{"formula": "tetragonal PdNi4AlP", "sg": "P4/mmm", "xc": "hybrid DFT (HSE06)", "density of states within about 0.4 eV of the Fermi level [states/eV per atom]": 0.139}
{"formula": "HfZrV4", "sg": "F-43m", "case": "neutral V-on-Zr antisite, 24-atom cell", "xc": "DFT-LDA", "density of states within about 0.4 eV of the Fermi level [states/eV per atom]": 1.868}
{"formula": "monoclinic Ta5Se8", "sg": "C2/m", "xc": "TASK", "density of states within about 0.4 eV of the Fermi level [states/eV per atom]": 0.436}
{"formula": "La2Pt5Zn5", "sg": "Pmmm", "xc": "mTASK", "density of states within about 0.4 eV of the Fermi level [states/eV per atom]": 0.382}